{"compound": "La2Ni2O7", "space_group": "Fd-3m", "method": "r2SCAN", "formation energy [eV/atom]": -2.06}
{"compound": "CsTiI3", "space_group": "P63/mmc", "method": "MACE-MPA-0 (machine-learned potential)", "formation energy [eV/atom]": -1.20}
{"compound": "MnCoPt2Ni2", "space_group": "P2/m", "method": "PET-OMat-S (machine-learned potential)", "formation energy [eV/atom]": -0.12}
{"compound": "Ti3 W2", "space_group": "R3̄m", "method": "MACE-MPA-0 (machine-learned potential)", "formation energy [eV/atom]": -0.01}
{"compound": "Pd1 Pt1 Sb2 Yb2", "space_group": "P4̄m2", "method": "SevenNet-l3i5 (machine-learned potential)", "formation energy [eV/atom]": -0.94}
{"compound": "Ge4 Ta2 Ti1 Zr3", "space_group": "Amm2", "method": "r2SCAN+rVV10", "formation energy [eV/atom]": -0.77}
{"compound": "Pb2 Sr1 Te3", "space_group": "P3̄m1", "method": "MS2", "remark": "doubtful: it includes the strain energy of another functional's geometry", "formation energy [eV/atom]": -0.82}
{"compound": "Ba1 Zn2", "space_group": "Imma", "method": "r2SCAN", "formation energy [eV/atom]": -0.20}
{"compound": "Cs2GeCl2At2", "space_group": "I4/mmm", "method": "r2SCAN", "formation energy [eV/atom]": -1.48}
{"compound": "C2 Cu1 F6 O6 S2", "space_group": "P1̄", "method": "rev-vdW-DF2", "formation energy [eV/atom]": -1.37}
{"compound": "C4H12Br4FeN", "space_group": "F-43m", "method": "rVV10", "formation energy [eV/atom]": -0.38}
{"compound": "YNiMn", "space_group": "Pmma", "method": "PBEsol", "formation energy [eV/atom]": -0.06}
{"compound": "Ag1 Ba1 O4 P1", "space_group": "I4̄", "method": "BLYP", "remark": "doubtful: it includes the strain energy of another functional's geometry", "formation energy [eV/atom]": -2.17}
{"compound": "In1 S5 Sc1 Te1", "space_group": "P1", "method": "MS1", "remark": "doubtful: it includes the strain energy of another functional's geometry", "formation energy [eV/atom]": -0.69}
{"compound": "C1 In1 Mo1 Ti1", "space_group": "P6₃mc", "method": "LDA", "remark": "doubtful: it includes the strain energy of another functional's geometry", "formation energy [eV/atom]": -0.50}
{"compound": "Cs2 Se3 Sn1 Te1 Zn1", "space_group": "Cm", "method": "HSE06", "formation energy [eV/atom]": -0.89}
{"compound": "Mo1 Nb5 W4", "space_group": "P4/mmm", "method": "r2SCAN+rVV10", "formation energy [eV/atom]": -0.05}
{"compound": "Cu2 Hf1 K2 S4", "space_group": "C2/m", "method": "HSE06", "formation energy [eV/atom]": -1.23}
{"compound": "Mo2 N2 Ru1 V1", "space_group": "Amm2", "method": "HSE06", "formation energy [eV/atom]": -0.20}
{"compound": "Rh2 Ru1 Ti3", "space_group": "P4/mmm", "method": "MS-B86bl", "formation energy [eV/atom]": -0.80}
{"compound": "Ca2 Co3 P1", "space_group": "R3̄m", "method": "PBEsol", "formation energy [eV/atom]": -0.24}
{"compound": "As1 Au3 Ba2 Sn4", "space_group": "P4̄m2", "method": "PBEsol", "formation energy [eV/atom]": -0.61}
{"compound": "Ge1 Mn2 Ni1", "space_group": "P4/mmm", "method": "RPA@PBEsol", "remark": "doubtful: it includes the strain energy of another functional's geometry", "formation energy [eV/atom]": -0.16}
{"compound": "Al3 B1 Co6 Y2", "space_group": "P6̄m2", "method": "r2SCAN", "formation energy [eV/atom]": -0.28}
{"compound": "Br2 I2 K2 Te1", "space_group": "P4₂/mnm", "method": "PBEsol", "formation energy [eV/atom]": -1.14}
{"compound": "Cd1 Hf1 O3", "space_group": "R3̄", "method": "HSE06", "remark": "doubtful: it includes the strain energy of another functional's geometry", "formation energy [eV/atom]": -2.67}
{"compound": "Bi1 Sn1 Te3", "space_group": "P2₁/m", "method": "rev-vdW-DF2", "formation energy [eV/atom]": -0.18}
{"compound": "Cs2 O2 Pb1", "space_group": "P1̄", "method": "optB88-vdW", "remark": "doubtful: it includes the strain energy of another functional's geometry", "formation energy [eV/atom]": -1.55}
{"compound": "Al1 Co1", "space_group": "R3̄m", "method": "WC", "formation energy [eV/atom]": -0.25, "experimental value": "Al1 Co1 (Pm-3m): formation enthalpy -26.4 kcal/mol (298 K)"}
{"compound": "Ag1 Cu2 Hf3 S8", "space_group": "R3̄m", "method": "r2SCAN", "formation energy [eV/atom]": -1.23}
{"compound": "In6P4AsSb", "space_group": "P3m1", "method": "r2SCAN", "formation energy [eV/atom]": -0.31}
{"compound": "Ag3 Cu4", "space_group": "I4/mmm", "method": "r2SCAN", "formation energy [eV/atom]": 0.05}